Calculated properties

the aqueous equilibrium H3PO2 ⇌ H2PO2⁻ + H⁺ (ligand, in any protonation state: hypophosphite) was studied in ωB97M-V/SMD//B3LYP-D4 with no outer waters and a literature proton hydration energy (remark: this method missed its lab check; the method's mean absolute error on like measurements is 3.0 log units), where its pKa (25 °C) equals 1.6 and its standard molar Gibbs energy of reaction at 25 °C equals 9.3 kJ/mol. Within PBEsol ΔSCF on r2SCAN+rVV10 geometries, a surface Ru atom (bonded to 2 H and 9 Ru, and to O of the adsorbate; level with the adsorbate-free surface's top heavy atom; one of 3 alike) beside reacted MeCHO (turned into C2H5O (with H from the slab, on Ru)) on ruthenium (0001) bearing a complete H adlayer in the fcc positions (coverage 0.99 per nm²) (remark: other products may be lower) is found to have a Ru 3d5/2 BE (vs. EF, one-point calibration to experiment) of 279.97 eV and a ΔEB(Ru 3d5/2) relative to the substrate line of -0.02 eV. the reaction SiCl3N(C(CH3)(NCH3))(CH3)* → Me-amd* + SiCl3* on Si-terminated MnP-type RhSi(011) (axes b < a < c) (Me-amd: N,N'-dimethylacetamidinate) was studied in harmonic transition-state theory on RPBE//rev-vdW-DF2 (remark: a lower path, on which other bonds change too, may exist; only an estimate, as no saddle converged), where its log₁₀(k_−1/s⁻¹), reverse step, per site with θ = 1 for each reacting adsorbate, T = 300 °C equals -9.9 and its reactive sticking coefficient at 300 °C (log10) equals -22.2. Within optB88-vdW//rev-vdW-DF2, the elementary step Ti(HCl)(NH2)Cl3* → Ti(NH2)Cl3* + HCl* on TiN(100) with mixed N/Ti termination (remark: the same calculation in rev-vdW-DF2 missed its lab check; freeing the products takes more than this barrier; only an estimate, as no saddle converged; a reactant or product has no intact minimum) is found to have an activation energy (Ea) relative to the adsorbed reactant state of 0.10 eV. Within r²SCAN, Pt3In7 (Im-3m) is found to have a unit-cell parameter a of 9.504 Å. In experiments on it, a = 9.42 Å (D8f). The vacancy–aluminum complex (Va_O–Al_Hf) in monoclinic hafnium dioxide (P2_1/c) (charge +1, on the O site with 3 Hf at 2.04 to 2.14 Å) was studied in r²SCAN (remark: such values missed their lab check), where its initial-state O 1s core-level binding energy shift relative to the pristine crystal for an atom 4.9 Å from the defect center equals 0.43 eV, its initial-state O 1s core-level binding energy shift relative to the pristine crystal for an atom 5.0 Å from the defect center equals 0.43 eV and its initial-state O 1s core-level binding energy shift relative to the pristine crystal for an atom 5.2 Å from the defect center equals 0.56 eV. A germanium-on-aluminum substitution (Ge_Al) in magnesium aluminum oxide spinel was studied in r2SCAN with HSE06 band edges (remark: this method missed its lab check on levels), where its E_ZPL (hole capture, initial charge -1) equals 5.10 eV, its relaxation energy for hole capture in charge state -1 equals 1.55 eV, its average phonon energy for hole capture in charge state -1 equals 63 meV, its lower limit of the Huang-Rhys parameter for hole capture at q = -1 equals 24.5, its classical hole capture barrier from the configuration coordinate diagram (initial charge -1) equals 2.04 eV and its FWHM at room temperature of the luminescence from hole capture by a centre of charge -1 equals 0.80 eV. CCCC surface species on a RuAl(100) slab with aluminum termination was studied in rev-vdW-DF2 (remark: this method missed its lab check), where its formation energy referenced to gas-phase CH4 and H2 equals 7.78 eV. Within r2SCAN+rVV10, the reaction SiMe2(nOct)(NMe2) → C12H28NSi* + H* (by C-H scission; SiMe2(nOct)(NMe2) = (dimethylamino)dimethyl(octyl)silane) on clean Mo(110) (1.54 nm² cell) (remark: not checked against measurements) is found to have a reaction energy before product desorption, relative to the separated reactants, with the surface annealed of -2.93 eV. Within ωB97M-V/SMD//B3LYP-D4, the aqueous reaction in which the HO2⁻ anion oxidizes the germanium–tin bond of the GeSn model cluster GeH2(OH)-SnH3 (3 further explicit waters, etchant at 1 mol/L, one-step oxidation) (remark: this method missed its lab check; the change with temperature is unreliable) is found to have a Gibbs energy of activation at 80 °C taken as the largest increase from the reactants or any preceding minimum of 77.5 kJ/mol and a log10 of the Eyring rate constant per bond (s⁻¹) at 80 °C and 1 M etchant of 1.4. An O atom (bonded to 1 In and 3 Zn at 1.97 to 2.14 Å) in amorphous ternary oxide containing indium and zinc in a mole ratio of 1 to 3 (defect-free, quenched sample 3) was studied in r²SCAN (remark: such values missed their lab check; a learned potential made the glass), where its C_Q (e²qQ/h) of ¹⁷O equals -2.20 MHz and its electric field gradient asymmetry parameter equals 0.57. Within r2SCAN+rVV10, the band of the Si-O stretch of O bonded to Hf and Si (mixed with the motion of the slab's own bonds; Hf-O stretch of O bonded to Hf and Si; one mode per cell) at the reacting site after the step O-H* + HfCl4 → O-HfCl3* + HCl on a-SiO2 (4.1 OH/nm²) (1.5 nm² cell) (remark: one small patch, and a learned potential made the glass; the product may have lower forms) is found to have an average interatomic distance in the bonds that stretch of 1.589 Å, a longitudinal Cartesian force constant between the bonded atoms of 29.4 eV/Å² and a participation of the named motion in the band of 61 %. A hydrogen interstitial defect (H_i) in argutite (germanium oxide) (charge +1, Cs symmetry, local vibrational mode: the 3rd highest of 4, a bend or wag of H across its bond to O) was studied in PBEsol at r2SCAN's lattice, where its ω_harm equals 953 cm⁻¹. Within LDA, HfO2 with the monoclinic P21/c structure, Mg acceptors on 3.12% of the cation sublattice, O-site vacancies (1.56%) providing charge compensation (clamped to the polar phase's (111) plane at -1% biaxial strain, in its own lowest orientation, one quasi-random Hf31MgO63 cell) (remark: not checked against measurements; the monoclinic phase is strongly distorted) is found to have a smallest of the three pseudocubic lattice parameters of 4.992 Å, an intermediate pseudocubic lattice parameter of 5.107 Å and a longest pseudocubic lattice constant of 5.301 Å. Within HSE, an arsenic interstitial defect (As_i) in diamond-cubic germanium (with the pure elements as reservoirs) (remark: an unsure finite-size correction; a lower state may be missing; not checked against measurements) is found to have an E_form (EF at midgap) of 3.82 eV, a stable charge state q at midgap EF of 1 e, an E_f(q = +1, EF = E_VBM) of 3.44 eV and an E_f(q = -1, EF = E_VBM) of 4.30 eV. A surface O atom (bonded to 2 Zn, and to Hf of the adsorbate; 0.2 Å below the adsorbate-free surface's top heavy atom) beside the adsorbed product of the step Hf(NMe2)3* → Hf(NMe2)2* + NMe2* (earlier: Hf(NMe2)4 dissociates at its bond to NMe2) on bare wurtzite ZnO(10-10) (coverage 0.75 per nm²) was studied in HSE06 ΔSCF on r2SCAN+rVV10 geometries (remark: its lab check passed, but had no case like this; the product may have lower forms), where its O 1s binding energy (referenced to the vacuum level of the adsorbate-free surface, calibrated to one measured line) equals 535.67 eV and its ΔEB(O 1s) relative to the substrate line equals 0.30 eV.